We ran r2SCAN meta-GGA on intermetallic Ti2MoIn [P4/mmm] (remark: metallic, and in good metals electrons carry most of the heat) and found that its Wiedemann–Franz electronic thermal conductivity at room temperature is 20 W/m-K, its bulk modulus divided by modulus of rigidity is 2.20, its longitudinal sound velocity vL is 5.47 km s⁻¹, its shear sound velocity is 2.91 km s⁻¹, its average acoustic velocity is 3.25 km s⁻¹, its Debye temperature is 374 K and its minimal lattice thermal conductivity (k_min) is 0.94 W/m-K.
When nickel tin antimonide (Ni2SnSb) [P-6m2] is calculated with r2SCAN meta-GGA (remark: metallic, and in good metals electrons carry most of the heat), the Wiedemann–Franz electronic thermal conductivity at room temperature is 94 W/m-K, the bulk modulus divided by modulus of rigidity is 2.15, the longitudinal sound velocity vL is 4.87 km s⁻¹, the shear sound velocity is 2.61 km s⁻¹, the average acoustic velocity is 2.92 km s⁻¹, the Debye temperature is 338 K and the minimal lattice thermal conductivity (k_min) is 0.85 W/m-K.
We ran r2SCAN meta-GGA on intermetallic Ir2ZnAl [P4/mmm] (remark: metallic, and in good metals electrons carry most of the heat) and found that its Wiedemann–Franz electronic thermal conductivity at room temperature is 250 W/m-K, its bulk modulus divided by modulus of rigidity is 1.97, its longitudinal sound velocity vL is 5.26 km s⁻¹, its shear sound velocity is 2.89 km s⁻¹, its average acoustic velocity is 3.23 km s⁻¹, its Debye temperature is 404 K and its minimal lattice thermal conductivity (k_min) is 1.1 W/m-K.
When scandium selenide (Sc3Se4) [Cmmm] is calculated with r2SCAN meta-GGA (remark: metallic, and in good metals electrons carry most of the heat), the Wiedemann–Franz electronic thermal conductivity at room temperature is 26 W/m-K, the bulk modulus divided by modulus of rigidity is 1.44, the longitudinal sound velocity vL is 5.19 km s⁻¹, the shear sound velocity is 3.11 km s⁻¹, the average acoustic velocity is 3.44 km s⁻¹, the Debye temperature is 362 K and the minimal lattice thermal conductivity (k_min) is 0.79 W/m-K.
We ran r2SCAN meta-GGA on intermetallic MoPd5 [P-62m] (remark: metallic, and in good metals electrons carry most of the heat) and found that its Wiedemann–Franz electronic thermal conductivity at room temperature is 16 W/m-K, its bulk modulus divided by modulus of rigidity is 3.87, its longitudinal sound velocity vL is 4.96 km s⁻¹, its shear sound velocity is 2.17 km s⁻¹, its average acoustic velocity is 2.45 km s⁻¹, its Debye temperature is 297 K and its minimal lattice thermal conductivity (k_min) is 0.86 W/m-K.
When ScNbW4 [F-43m] is calculated with r2SCAN meta-GGA (remark: metallic, and in good metals electrons carry most of the heat), the Wiedemann–Franz electronic thermal conductivity at room temperature is 64 W/m-K, the bulk modulus divided by modulus of rigidity is 2.32, the longitudinal sound velocity vL is 5.11 km s⁻¹, the shear sound velocity is 2.67 km s⁻¹, the average acoustic velocity is 2.99 km s⁻¹, the Debye temperature is 341 K and the minimal lattice thermal conductivity (k_min) is 0.85 W/m-K.
When intermetallic YNiGa4 [Cmcm] is calculated with r2SCAN meta-GGA (remark: metallic, and in good metals electrons carry most of the heat), the Wiedemann–Franz electronic thermal conductivity at room temperature is 34 W/m-K, the bulk modulus divided by modulus of rigidity is 1.86, the longitudinal sound velocity vL is 4.89 km s⁻¹, the shear sound velocity is 2.73 km s⁻¹, the average acoustic velocity is 3.04 km s⁻¹, the Debye temperature is 354 K and the minimal lattice thermal conductivity (k_min) is 0.88 W/m-K.
When intermetallic BaPt5 [P6/mmm] is calculated with r2SCAN meta-GGA (remark: metallic, and in good metals electrons carry most of the heat), the Wiedemann–Franz electronic thermal conductivity at room temperature is 35 W/m-K, the bulk modulus divided by modulus of rigidity is 2.47, the longitudinal sound velocity vL is 3.99 km s⁻¹, the shear sound velocity is 2.05 km s⁻¹, the average acoustic velocity is 2.29 km s⁻¹, the Debye temperature is 254 K and the minimal lattice thermal conductivity (k_min) is 0.62 W/m-K.